Computed values

gaseous WF5(OH)⁺, doublet, cation of: pentafluoro(hydroxo)tungsten by ωB97X-D3(BJ) => maximum F-W-O angle 179 degrees